DFT results

We ran r²SCAN+rVV10 on a neutral O vacancy in La2O in P4/mmm (24-atom cell) and found that its density of states within about 0.4 eV of the Fermi level is 0.970 states/eV per atom.